{"compound": "corundum (Al2O3)", "system": "H interstitial defect paired with N substituting for O, charge 0, atom: O with 4 Al at 1.84 to 2.02 Å, 2.7 Å from the defect", "method": "PBEsol ΔSCF on r²SCAN geometries", "remark": "such values missed their lab check", "core-level O 1s binding-energy shift (relative to the perfect crystal) [eV]": -0.13}
{"compound": "free-standing (100) slab of antipolar orthorhombic (Pbca) Hf0.5Zr0.5O2 with 2 cation layers", "system": "indexed on a 10.0 × 5.2 × 5.1 Å cell, Hf and Zr in alternate planes, bare", "method": "r²SCAN+rVV10", "remark": "the same calculation in HSE06 missed its lab check; the k-mesh can miss a band edge", "ionisation energy (from the bulk band edge, mean of both faces) [eV]": 7.38}
{"compound": "gaseous Fe(allyl)⁺", "system": "cation of: (allyl)iron", "method": "ωB97M-V//ωB97X-D3(BJ)", "remark": "a ground state's spin is unsure; spin-contaminated", "ground-state spin multiplicity": 3}
{"compound": "bare Cu(111)", "system": "reaction TaCl5 → TaCl4* + Cl* at a full inhibitor layer of aniline (bound by aniline → C6H6N* + ½ H2; 5.4 per nm²), 1.48 nm² cell, gas at 10 Pa", "method": "transition-state theory on r²SCAN+rVV10", "remark": "not checked against measurements; a surface atom is drawn up, over an unknown barrier; from a constrained structure, not a true saddle; its electronic state is in doubt; the final products' energy is unknown; with estimated vibrations", "log10 of the net rate per site in s⁻¹, ignoring competing reactions (250 °C)": -22.3, "log10 of the net rate per site in s⁻¹, ignoring competing reactions (400 °C)": -17.4, "log10 of the net rate per site in s⁻¹, ignoring competing reactions (550 °C)": -14.2}
{"compound": "dissociation of MoO(NH)* into MoO* and NH* on Mo/N-terminated β-Mo2N(001)", "method": "harmonic transition-state theory on RPBE//rev-vdW-DF2", "log10 of the forward rate constant in s⁻¹ (200 °C)": -6.2, "log10 of the forward rate constant in s⁻¹ (300 °C)": -2.8, "log10 of the forward rate constant in s⁻¹ (400 °C)": -0.5, "log10 of the backward rate constant in s⁻¹ (300 °C, per site at unit coverages)": 6.5}
{"compound": "added carbon atom in amorphous WSi2", "system": "in one cell, at the most stable site, with nearby atoms Si 1.87, Si 1.93, Si 1.98, Si 1.99, Si 1.99 Å away", "method": "DFT (r2SCAN)", "remark": "a learned potential made the glass", "vibrational frequency of C in the fixed host (lowest of three modes) [cm⁻¹]": 538, "vibrational frequency of C in the fixed host (middle of three modes) [cm⁻¹]": 566, "vibrational frequency of C in the fixed host (highest of three modes) [cm⁻¹]": 745}
{"compound": "loss of a C atom from CHC* to the Si-terminated NiSi2(111) surface, leaving CH* + C*", "method": "rev-vdW-DF2", "remark": "not checked against measurements", "reaction energy (each species adsorbed separately) [eV]": 1.32}
{"compound": "methylated a-SiO2 (SiOCH model) with 2.8 Si-CH3 and 1.4 OH per nm²", "system": "reaction C-H* + RuO4 → C-(RuO4·H)* at a full inhibitor layer of HCOOH (bound by HCOOH + OH* → CHO2* + H2O; 1.4 per nm²), 1.45 nm² cell, gas at 10 Pa", "method": "transition-state theory on rev-vdW-DF2//r²SCAN+rVV10", "remark": "not checked against measurements; one patch of a glass that a learned potential made; the slab may have a lower form; with estimated vibrations", "log10 of the rate constant of the reaction from the adsorbed state in s⁻¹ (250 °C)": 0.3}
{"compound": "ZnGaInO4", "space_group": "P2/m", "system": "Li substituting for Zn paired with Hf substituting for In, with its cations ordered, in its lowest form at each charge", "method": "DD-r²SCAN", "remark": "the pair may not be bound; the supercell may bias an open shell's anisotropy; not checked against measurements", "slope of the formation energy with tensile biaxial strain in the (001) plane (charge +2, Fermi level at the valence band top) [meV/%]": 111, "slope of the formation energy with tensile strain under uniaxial stress along [100] (charge +2, Fermi level at the valence band top) [meV/%]": -1}
{"compound": "w-AlN:B with B at 25% of cation sites, filling adjacent (0001) cation layers successively", "system": "stress-free, Al36B12N48 cell, uniform polarization reversal through the layered hexagonal structure", "method": "DFT (PBEsol)", "remark": "the same calculation in r2SCAN+rVV10 missed its lab check; real films switch at far lower fields", "intrinsic coercive field from the path's steepest slope (forward) [MV/cm]": 52.5, "intrinsic coercive field from the path's steepest slope (backward) [MV/cm]": 52.2}
{"compound": "SiH3(NMe2) adsorbed on Si(100)-(2×1), with one H on each dimer atom", "system": "coverage 0.85 per nm², intact", "method": "ωB97M-V//r²SCAN+rVV10", "remark": "not checked against measurements", "adsorption energy (negative if bound) [eV]": -0.46}
{"compound": "single silicon adatom on the silicon-terminated (211) face of CuAl2-structured Ta2Si", "system": "top atoms shifted to the lowest form found in the cut's own cell", "method": "DFT (r2SCAN)", "remark": "not checked against measurements; this form of the face wouldn't be stable in equilibrium", "Vineyard attempt frequency (along [-111]) [THz]": 8.7, "magnitude of the saddle's imaginary frequency (along [-111]) [THz]": 4.1}
{"compound": "free pair of neutral zinc and strontium atoms", "system": "lowest electronic state found, head-on collision, by centre-of-mass energy", "method": "scalar-relativistic r²SCAN", "remark": "not checked against measurements", "distance of closest approach (at 1000 eV) [Å]": 0.605, "distance of closest approach (at 3000 eV) [Å]": 0.4214}
{"compound": "(0001) face of beta-Si3N4 carrying 6.0 NH2 sites and 6.0 NH sites per nm²", "system": "band of the symmetric C-H stretch of CH3 bonded to N (mixed with the C-H stretch of CH3 bonded to N; 2 modes per cell) at the reacting site after the step N-H* + HfCp(NMe2)3 → N-Hf(C5H5)(NMe2)2* + HNMe2, 1.5 nm² cell", "method": "rev-vdW-DF2", "remark": "such values missed their lab check in r2SCAN+rVV10; the product may have lower forms", "harmonic wavenumber (intensity-weighted mean) [cm-1]": 2838}
{"compound": "monoclinic (P21/c) Hf0.5Zr0.5O2 with Cr on 12.5% of the cation sites and compensating vacancies on 3.12% of the O sites", "system": "stress-free, one quasi-random Hf14Zr14Cr4O62 cell", "method": "hybrid DFT (HSE06)", "mean static permittivity (at fixed strain)": 17.4, "lowest principal static permittivity (at fixed strain)": 14.9, "middle principal static permittivity (at fixed strain)": 18.0, "highest principal static permittivity (at fixed strain)": 19.5}
{"compound": "4H-SiC(11-20), otherwise H-terminated", "system": "reaction SiH3* → SiH2* + H* (decomposition of an adsorbed fragment; the group's H moves to a surface C atom that is bonded to its site) at two bonded surface atoms (Si-SiH3 and bare C), 1.07 nm² cell", "method": "transition-state theory on rev-vdW-DF2//r²SCAN+rVV10", "remark": "r2SCAN+rVV10 missed its lab check on barriers", "log10 of the rate constant of crossing the barrier in s⁻¹ (1100 °C)": 9.2, "log10 of the rate constant of crossing the barrier in s⁻¹ (1350 °C)": 9.8, "log10 of the rate constant of crossing the barrier in s⁻¹ (1600 °C)": 10.2}